DFT results

Q: What does r2SCAN+DMFT at 600 K with a fixed double counting give for Ni₂CoS₆ [Pbca, no. 61] (double counting: fixed, bands: r2scan, kelvin: 600)?
A: The spectral weight on magnetic ions normalised to the total at the poorer edge of the DMFT energy gap, assigned 0 if there is no gap or a broad band sets it is 0.00 %.

Q: What does DFT-r2SCAN give for Pt3Ge7Ru4O21 [Cmc21] (no spin)?
A: The atomic volume is 10.2 Å^3/atom.

Q: What does DFT-r2SCAN give for Ba₂AgAu₆ [I4/mmm, no. 139]?
A: The density is 11.36 g/cm^3, the energy above the convex hull of competing phases is 148 meV per atom, the E_coh is 3.49 eV atom⁻¹ and the total DOS at the Fermi energy is 0.23 per eV per atom.

Task: estimate the r2SCAN+rVV10 result for ZrAsP [Pnma, no. 62].
Answer: density 6.06 g/cm^3, E_coh 5.21 eV atom⁻¹ and total DOS at the Fermi energy 0.105 per eV per atom

Task: estimate the DFT-r2SCAN result for AuSn₅Ge [Cm, no. 8].
Answer: density 7.62 g/cm^3, energy above the convex hull of competing phases 213 meV per atom, E_coh 3.20 eV atom⁻¹ and total DOS at the Fermi energy 0.42 per eV per atom

Q: What does DFT-r2SCAN give for Ga₂Ge₃N₄ [P1, no. 1]?
A: The atomic volume is 13.8 Å^3/atom.

Q: What does r2SCAN+rVV10 give for Ni₂InSb₃ [Imm2, no. 44]?
A: The ΔEf is -0.19 eV atom⁻¹.

Q: What does DFT-r2SCAN give for YGa₃O₆ [P2/c, no. 13]?
A: The ΔEf is -2.52 eV atom⁻¹.

Q: What does DFT-r2SCAN give for a (100)-oriented surface of NbWO₄ [I4₁md, no. 109]?
A: The work function Φ is 4.25 eV.

Task: estimate the r2SCAN+rVV10 result for rock-salt silver chloride.
Answer: ΔEf -0.67 eV atom⁻¹
In experiments on AgCl (Fm-3m), the formation enthalpy is -30.15 kcal/mol (298 K).

Task: estimate the DFT-r2SCAN result for Mg2IrO4 [Imma] (no spin).
Answer: atomic volume 11.0 Å^3/atom

Q: What does r2SCAN+U give for NiZrO3 [Pnma]?
A: The calculated minimum direct energy gap is 3.81 eV.

Task: estimate the DFT-r2SCAN result for Mg₂Al₂O₅ [P1̄, no. 2].
Answer: atomic volume 9.3 Å^3/atom

Q: What does the learned potential PET-OMATPES, at its own relaxed structure and not DFT's give for Ba₂NiAs₂ [Pnma, no. 62]?
A: The volume after relaxation with a machine learning potential is 30.32 Å^3/atom, the E_f (MLIP energies, MLIP-relaxed geometries) is -0.848 eV atom⁻¹ and the MLIP energy above competing phases (MLIP-relaxed structures) is 265 meV per atom.

Q: What does DFT-HSE06 give for Mn₂GaAl(AsO₄)₄ [P1̄, no. 2]?
A: The atomic volume is 11.6 Å^3/atom.

Q: What does r2SCAN+rVV10 give for Be(SCN)₂ [C2, no. 5]?
A: The ΔEf is -0.06 eV atom⁻¹.